Simulation summary

* Cd1 Na1 Rb1 Te2 (Cmc21, no. 36): r²SCAN+rVV10 E_form -0.99 eV per atom